Crystal & Space group & System & Theory & Remark & Result \\
\hline
unsupported 5-cation-layer (111) slab cleaved from ferroelectric o-HfO2 (Pca21) & - & polar c axis, 1×2 supercell, 3 OH⁻ adsorbed on the positive surface and as many H⁺ on the negative surface per 90 Å² cell & r2SCAN+rVV10 & not checked against measurements & average bond length of 2-fold coordinated O at the negative polar surface 2.00 angstrom; mean net atomic charge from Bader analysis for oxygen bonded to 2 cations on the face at the negative end of the polarisation -1.28 e; average bond length of 3-fold coordinated O at the negative polar surface 2.15 angstrom; mean net atomic charge from Bader analysis for oxygen bonded to 3 cations on the face at the negative end of the polarisation -1.34 e; average bond length of 4-fold coordinated O at the negative polar surface 2.17 angstrom; mean net atomic charge from Bader analysis for oxygen bonded to 4 cations on the face at the negative end of the polarisation -1.33 e \\
tantalum monophosphide (TaP) & I4_1md, #109 & freestanding [110]-oriented nanowire, 0.77 nm in diameter,, 14 atoms per unit cell, composition Ta7P7, T = 300 K, transport along the wire axis & PBEsol on rescaled r2SCAN geometries & not checked against measurements; partly reconstructed from the ideal cut & ballistic conductance 2.47 G₀; area-specific ballistic conductance G_bal/A 0.413 ×10¹⁵ S/m²; ballistic conductance per unit area relative to bulk 7.62; σ/σ_bulk (same constant τ) 4.25 \\